Within r²SCAN+U, the (010) surface of Ni-diopside (CaNiSi2O6) (top layer a half layer of O, then Ca) is found to have a calculated band gap at the surface of 3.29 eV.